Ru(10-11) with adsorbed CH3NC(CH3)NCH2; r²SCAN+rVV10//rev-vdW-DF2 (remark: the same calculation in rev-vdW-DF2 missed its lab check on binding energies); free energy of adsorption with harmonic vibrational contributions at 200 °C and 10 Pa -2.74 eV; free energy of adsorption with harmonic vibrational contributions at 300 °C and 10 Pa -2.44 eV; free energy of adsorption with harmonic vibrational contributions at 400 °C and 10 Pa -2.15 eV
Rh(111) with adsorbed C2H4; optB88-vdW//rev-vdW-DF2 (remark: the same calculation in rev-vdW-DF2 missed its lab check on binding energies); free energy of adsorption with harmonic vibrational contributions at 200 °C and 10 Pa -0.06 eV; free energy of adsorption with harmonic vibrational contributions at 300 °C and 10 Pa 0.18 eV; free energy of adsorption with harmonic vibrational contributions at 400 °C and 10 Pa 0.41 eV
CH3CH2CH2CH3 adsorbed on C54-TiSi2(111) with Si termination; rev-vdW-DF2 (remark: this method missed its lab check on binding energies); free energy of adsorption with harmonic vibrational contributions at 200 °C and 10 Pa 0.73 eV; free energy of adsorption with harmonic vibrational contributions at 300 °C and 10 Pa 0.95 eV; free energy of adsorption with harmonic vibrational contributions at 400 °C and 10 Pa 1.17 eV
cyclic CH2CH2CH2CHCH adsorbed on Si-terminated NiSi2(111); rev-vdW-DF2 (remark: this method missed its lab check on binding energies); free energy of adsorption with harmonic vibrational contributions at 200 °C and 10 Pa 0.19 eV; free energy of adsorption with harmonic vibrational contributions at 300 °C and 10 Pa 0.47 eV; free energy of adsorption with harmonic vibrational contributions at 400 °C and 10 Pa 0.76 eV
AlH2Cp adsorbed on Al-terminated γ-TiAl(110); r²SCAN+rVV10//rev-vdW-DF2 (remark: the same calculation in rev-vdW-DF2 missed its lab check on binding energies; a bond is so stretched that an adsorbate may be little more than its pieces; some starts fell apart, so it may be short-lived; the slab's lower magnetic state isn't used); free energy of adsorption with harmonic vibrational contributions at 200 °C and 10 Pa -1.10 eV; free energy of adsorption with harmonic vibrational contributions at 300 °C and 10 Pa -0.83 eV; free energy of adsorption with harmonic vibrational contributions at 400 °C and 10 Pa -0.56 eV
AlH2I adsorbed on Mo(110); rev-vdW-DF2 (remark: this method missed its lab check on binding energies; a bond is so stretched that an adsorbate may be little more than its pieces); free energy of adsorption with harmonic vibrational contributions at 200 °C and 10 Pa -2.46 eV; free energy of adsorption with harmonic vibrational contributions at 300 °C and 10 Pa -2.21 eV; free energy of adsorption with harmonic vibrational contributions at 400 °C and 10 Pa -1.96 eV
CH3OH adsorbed on the Al-terminated RuAl(100) surface; r²SCAN+rVV10//rev-vdW-DF2 (remark: the same calculation in rev-vdW-DF2 missed its lab check on binding energies); free energy of adsorption with harmonic vibrational contributions at 200 °C and 10 Pa 0.34 eV; free energy of adsorption with harmonic vibrational contributions at 300 °C and 10 Pa 0.57 eV; free energy of adsorption with harmonic vibrational contributions at 400 °C and 10 Pa 0.81 eV
CH3OH adsorbed on N/Ti-terminated TiN(100); optB88-vdW//rev-vdW-DF2 (remark: the same calculation in rev-vdW-DF2 missed its lab check on binding energies); free energy of adsorption with harmonic vibrational contributions at 200 °C and 10 Pa 0.42 eV; free energy of adsorption with harmonic vibrational contributions at 300 °C and 10 Pa 0.65 eV; free energy of adsorption with harmonic vibrational contributions at 400 °C and 10 Pa 0.89 eV
Ir(111) with adsorbed AlHF2; rev-vdW-DF2 (remark: this method missed its lab check on binding energies; a bond is so stretched that an adsorbate may be little more than its pieces); free energy of adsorption with harmonic vibrational contributions at 200 °C and 10 Pa -1.32 eV; free energy of adsorption with harmonic vibrational contributions at 300 °C and 10 Pa -1.07 eV; free energy of adsorption with harmonic vibrational contributions at 400 °C and 10 Pa -0.83 eV
Cl/HfSi(210) (adatom, Si-terminated surface, b < c < a); optB88-vdW//rev-vdW-DF2 (remark: the same calculation in rev-vdW-DF2 missed its lab check on binding energies); free energy of adsorption with harmonic vibrational contributions at 200 °C and 10 Pa -3.10 eV; free energy of adsorption with harmonic vibrational contributions at 300 °C and 10 Pa -2.90 eV; free energy of adsorption with harmonic vibrational contributions at 400 °C and 10 Pa -2.70 eV
Al(C2H5)2(acac) adsorbed on Al/Rh-terminated RhAl(110), acac: acetylacetonate; optB88-vdW//rev-vdW-DF2 (remark: the same calculation in rev-vdW-DF2 missed its lab check on binding energies); free energy of adsorption with harmonic vibrational contributions at 200 °C and 10 Pa -0.05 eV; free energy of adsorption with harmonic vibrational contributions at 300 °C and 10 Pa 0.30 eV; free energy of adsorption with harmonic vibrational contributions at 400 °C and 10 Pa 0.65 eV
Si2H6 adsorbed on Ni/Si-terminated NiSi(010) (axes b < a < c); optB88-vdW//rev-vdW-DF2 (remark: the same calculation in rev-vdW-DF2 missed its lab check on binding energies); free energy of adsorption with harmonic vibrational contributions at 200 °C and 10 Pa 0.33 eV; free energy of adsorption with harmonic vibrational contributions at 300 °C and 10 Pa 0.58 eV; free energy of adsorption with harmonic vibrational contributions at 400 °C and 10 Pa 0.82 eV
Co(0001) with adsorbed CH3C(CH2)OH; optB88-vdW//rev-vdW-DF2 (remark: the same calculation in rev-vdW-DF2 missed its lab check on binding energies); free energy of adsorption with harmonic vibrational contributions at 200 °C and 10 Pa 0.24 eV; free energy of adsorption with harmonic vibrational contributions at 300 °C and 10 Pa 0.52 eV; free energy of adsorption with harmonic vibrational contributions at 400 °C and 10 Pa 0.80 eV
CH3N(CH3)CH2CH2NCH2 adsorbed on the Si-terminated CoSi2(111) surface; optB88-vdW//rev-vdW-DF2 (remark: the same calculation in rev-vdW-DF2 missed its lab check on binding energies); free energy of adsorption with harmonic vibrational contributions at 200 °C and 10 Pa -0.37 eV; free energy of adsorption with harmonic vibrational contributions at 300 °C and 10 Pa -0.04 eV; free energy of adsorption with harmonic vibrational contributions at 400 °C and 10 Pa 0.29 eV
CH3CCH adspecies on the Al termination of CuAl2(001) (theta phase); rev-vdW-DF2 (remark: this method missed its lab check on binding energies); free energy of adsorption with harmonic vibrational contributions at 200 °C and 10 Pa -0.94 eV; free energy of adsorption with harmonic vibrational contributions at 300 °C and 10 Pa -0.68 eV; free energy of adsorption with harmonic vibrational contributions at 400 °C and 10 Pa -0.43 eV
CH3CHO* on Si-terminated IrSi(011) (setting with b < a < c); RPBE//rev-vdW-DF2 (remark: the same calculation in rev-vdW-DF2 missed its lab check on binding energies); free energy of adsorption with harmonic vibrational contributions at 200 °C and 10 Pa 0.62 eV; free energy of adsorption with harmonic vibrational contributions at 300 °C and 10 Pa 0.90 eV; free energy of adsorption with harmonic vibrational contributions at 400 °C and 10 Pa 1.18 eV
SiHCl3 adsorbed on the Co/Si-terminated CoSi(100) surface; rev-vdW-DF2 (remark: this method missed its lab check on binding energies; a pose with a barely broken bond is lower; some starts fell apart, so it may be short-lived); free energy of adsorption with harmonic vibrational contributions at 200 °C and 10 Pa 0.07 eV; free energy of adsorption with harmonic vibrational contributions at 300 °C and 10 Pa 0.32 eV; free energy of adsorption with harmonic vibrational contributions at 400 °C and 10 Pa 0.57 eV
bromine adatom at the silicon-terminated (112) face of tetragonal MoSi2; optB88-vdW//rev-vdW-DF2 (remark: the same calculation in rev-vdW-DF2 missed its lab check on binding energies); free energy of adsorption with harmonic vibrational contributions at 200 °C and 10 Pa -2.28 eV; free energy of adsorption with harmonic vibrational contributions at 300 °C and 10 Pa -2.08 eV; free energy of adsorption with harmonic vibrational contributions at 400 °C and 10 Pa -1.88 eV
HI adsorbed on the Al-terminated Al3Ta(110) surface; r²SCAN+rVV10//rev-vdW-DF2 (remark: the same calculation in rev-vdW-DF2 missed its lab check on binding energies; some starts fell apart, so it may be short-lived); free energy of adsorption with harmonic vibrational contributions at 200 °C and 10 Pa 0.74 eV; free energy of adsorption with harmonic vibrational contributions at 300 °C and 10 Pa 0.95 eV; free energy of adsorption with harmonic vibrational contributions at 400 °C and 10 Pa 1.15 eV
Cu(111) with adsorbed C2H2; rev-vdW-DF2 (remark: this method missed its lab check on binding energies); free energy of adsorption with harmonic vibrational contributions at 200 °C and 10 Pa -0.25 eV; free energy of adsorption with harmonic vibrational contributions at 300 °C and 10 Pa 0.00 eV; free energy of adsorption with harmonic vibrational contributions at 400 °C and 10 Pa 0.25 eV
Nb(CH3O)5 adsorbed on the Si-terminated NbSi2(10-12) surface; rev-vdW-DF2 (remark: this method missed its lab check on binding energies); free energy of adsorption with harmonic vibrational contributions at 200 °C and 10 Pa -0.64 eV; free energy of adsorption with harmonic vibrational contributions at 300 °C and 10 Pa -0.26 eV; free energy of adsorption with harmonic vibrational contributions at 400 °C and 10 Pa 0.11 eV
SiBr3Cl/t-WSi2(112) (Si-terminated); rev-vdW-DF2 (remark: this method missed its lab check on binding energies); free energy of adsorption with harmonic vibrational contributions at 200 °C and 10 Pa 0.79 eV; free energy of adsorption with harmonic vibrational contributions at 300 °C and 10 Pa 1.05 eV; free energy of adsorption with harmonic vibrational contributions at 400 °C and 10 Pa 1.30 eV
W(110) with adsorbed SiCl2(CH3)2; r²SCAN+rVV10//rev-vdW-DF2 (remark: the same calculation in rev-vdW-DF2 missed its lab check on binding energies); free energy of adsorption with harmonic vibrational contributions at 200 °C and 10 Pa 0.39 eV; free energy of adsorption with harmonic vibrational contributions at 300 °C and 10 Pa 0.63 eV; free energy of adsorption with harmonic vibrational contributions at 400 °C and 10 Pa 0.87 eV
O3 adsorbed on Ni(111); r²SCAN+rVV10//rev-vdW-DF2 (remark: the same calculation in rev-vdW-DF2 missed its lab check on binding energies; a stray imaginary mode, so a lower structure may lie near; some starts fell apart, so it may be short-lived); free energy of adsorption with harmonic vibrational contributions at 200 °C and 10 Pa -2.45 eV; free energy of adsorption with harmonic vibrational contributions at 300 °C and 10 Pa -2.20 eV; free energy of adsorption with harmonic vibrational contributions at 400 °C and 10 Pa -1.97 eV
adsorbed cyclic C(CHCH3)CHCHCHCH on the CoAl(110) surface exposing both Al and Co; r²SCAN+rVV10//rev-vdW-DF2 (remark: the same calculation in rev-vdW-DF2 missed its lab check on binding energies; the slab's lower magnetic state isn't used); free energy of adsorption with harmonic vibrational contributions at 200 °C and 10 Pa -1.40 eV; free energy of adsorption with harmonic vibrational contributions at 300 °C and 10 Pa -1.11 eV; free energy of adsorption with harmonic vibrational contributions at 400 °C and 10 Pa -0.82 eV
CH3C(CH2)CH3 adsorbed on the Si-terminated TaSi2(10-12) surface; rev-vdW-DF2 (remark: this method missed its lab check on binding energies); free energy of adsorption with harmonic vibrational contributions at 200 °C and 10 Pa 0.43 eV; free energy of adsorption with harmonic vibrational contributions at 300 °C and 10 Pa 0.71 eV; free energy of adsorption with harmonic vibrational contributions at 400 °C and 10 Pa 0.99 eV
HCHO* on Si-terminated PtSi(011) (setting with b < a < c); optB88-vdW//rev-vdW-DF2 (remark: the same calculation in rev-vdW-DF2 missed its lab check on binding energies); free energy of adsorption with harmonic vibrational contributions at 200 °C and 10 Pa -0.68 eV; free energy of adsorption with harmonic vibrational contributions at 300 °C and 10 Pa -0.42 eV; free energy of adsorption with harmonic vibrational contributions at 400 °C and 10 Pa -0.16 eV
Ni(tmeda)Cl2 adsorbed on Ni-terminated δ-Ni2Si(100) (axes b < a < c), tmeda: tetramethylethylenediamine; RPBE//rev-vdW-DF2 (remark: the same calculation in rev-vdW-DF2 missed its lab check on binding energies; may be bound too weakly, as this method favours another spin); free energy of adsorption with harmonic vibrational contributions at 200 °C and 10 Pa 0.51 eV; free energy of adsorption with harmonic vibrational contributions at 300 °C and 10 Pa 0.79 eV; free energy of adsorption with harmonic vibrational contributions at 400 °C and 10 Pa 1.06 eV
C2H6 adsorbed on the Al/Ir-terminated IrAl(110) surface; optB88-vdW//rev-vdW-DF2 (remark: the same calculation in rev-vdW-DF2 missed its lab check on binding energies); free energy of adsorption with harmonic vibrational contributions at 200 °C and 10 Pa 0.67 eV; free energy of adsorption with harmonic vibrational contributions at 300 °C and 10 Pa 0.85 eV; free energy of adsorption with harmonic vibrational contributions at 400 °C and 10 Pa 1.03 eV
Ru(CO)5 adsorbed on Ru/Si-terminated CsCl-type RuSi(110); rev-vdW-DF2 (remark: this method missed its lab check on binding energies); free energy of adsorption with harmonic vibrational contributions at 200 °C and 10 Pa -0.62 eV; free energy of adsorption with harmonic vibrational contributions at 300 °C and 10 Pa -0.33 eV; free energy of adsorption with harmonic vibrational contributions at 400 °C and 10 Pa -0.05 eV
O2 adsorbed on the Al/Sc-terminated Al3Sc(111) surface; optB88-vdW//rev-vdW-DF2 (remark: the same calculation in rev-vdW-DF2 missed its lab check on binding energies; some starts fell apart, so it may be short-lived); free energy of adsorption with harmonic vibrational contributions at 200 °C and 10 Pa -2.67 eV; free energy of adsorption with harmonic vibrational contributions at 300 °C and 10 Pa -2.42 eV; free energy of adsorption with harmonic vibrational contributions at 400 °C and 10 Pa -2.19 eV
[Al(CH3CH(CH2)CH3)2(Me-amd)] adsorbed on a (110)-oriented NiAl substrate with a mixed Al/Ni terminating layer, Me-amd: N,N'-dimethylacetamidinate; rev-vdW-DF2 (remark: this method missed its lab check on binding energies); free energy of adsorption with harmonic vibrational contributions at 200 °C and 10 Pa 0.18 eV; free energy of adsorption with harmonic vibrational contributions at 300 °C and 10 Pa 0.52 eV; free energy of adsorption with harmonic vibrational contributions at 400 °C and 10 Pa 0.86 eV